Formula, Space group, System, Functional, Remark, Substitutional energy [eV]
BaCoSO, "P2_1/m, no. 11", "La replacing Ba, 1 in 8", BEEF-vdW, doubtful: it includes the strain energy of another functional's geometry, -0.43
Ag5Cu2, "R-3m, no. 166", "In replacing Ag (site 1 of 3), 1 in 20", r2SCAN+D3(BJ), doubtful, -0.26
Sc4SSe5, "C2/m, no. 12", "Br replacing Se (site 1 of 3), 1 in 15", DFT (PBEsol), doubtful: it relaxed to a cell whose proportions differ from the given one's by over 8%, -0.54
Mo3VS3Se5, "P3m1, no. 156", "Te replacing Se (site 4 of 5), 1 in 15", r2SCAN+D3(BJ), -, 0.86
GaAl3P2Sb2, "Cm, no. 8", "Se replacing P (next to 2 Al and 2 Ga), 1 in 12", r2SCAN meta-GGA, doubtful, 0.36
YPd5Te, "P4/mmm, no. 123", "La replacing Y, 1 in 4", SCAN+rVV10, doubtful: it includes the strain energy of another functional's geometry, 0.63
wurtzite zinc oxide, "P6_3mc, no. 186", "Nb replacing Zn, 1 in 18", DFT (PBEsol), -, 0.85
WC-type tungsten mononitride, -, "Y replacing W, 1 in 18", r2SCAN+rVV10, "doubtful: the cells may differ in a second way, such as a distortion that only some of them made, so their differences needn't come from the stated change", -3.26
IrBi3O7, "Cmcm, no. 63", "Se replacing Bi (4-fold site), 1 in 12", HSE06 hybrid DFT, doubtful: it includes the strain energy of another functional's geometry, 3.28
YAl3C3, "P6_3/mmc, no. 194", "Ge replacing Al (3-fold site), 1 in 24", r2SCAN meta-GGA, -, 2.04
wurtzite indium phosphide, -, "Sb replacing P, 1 in 18", AM05, doubtful: it includes the strain energy of another functional's geometry, 0.58
lithium niobate-type zinc metagermanate, -, "Ga replacing Zn, 1 in 8", DFT (PBEsol), -, 0.16